Task: estimate the SevenNet-0 (machine-learned potential) result for Ag2Pd3Zn (space group P4/mmm).
Answer: bulk modulus 128 GPa

Q: What does MACE-MPA-0+D3(BJ) (machine-learned potential) give for Zn2Cd3HgO6 (space group P1)?
A: The bulk modulus is 107 GPa.

Task: estimate the DFT-HSE06 result for V4GaSi (space group P4/mmm).
Answer: bulk modulus 195 GPa

Q: What does MACE-MPA-0 (machine-learned potential) give for NbRhGe (space group F4̄3m, cubic)?
A: The bulk modulus is 198 GPa.

Q: What does EAM (force field) give for TiAgCu4 (space group F-43m)?
A: The bulk modulus is 114 GPa.

Q: What does PET-OMat-S (machine-learned potential) give for Hg₈S₆SeTe (space group R3m, rhombohedral)?
A: The bulk modulus is 45 GPa.

Task: estimate the DFT-PBEsol result for LiMgBi (space group R3̄m, rhombohedral).
Answer: bulk modulus 31 GPa

Task: estimate the DFT-PBEsol result for MnRuAs₄ (space group P2/m, monoclinic).
Answer: bulk modulus 154 GPa

Task: estimate the DFT-PBEsol result for CaIn₂As₂ (space group R3̄m, rhombohedral).
Answer: bulk modulus 51 GPa

Task: estimate the HISS result for Sn₃Si₂ (space group I4₁/amd, tetragonal).
Answer: bulk modulus 65 GPa

Q: What does DFT-r2SCAN give for VIr₃ (space group Pm3̄m, cubic)?
A: The bulk modulus is 350 GPa.

Task: estimate the DFT-r2SCAN result for La₂Ag₄Zn₃In (space group Amm2, orthorhombic).
Answer: bulk modulus 74 GPa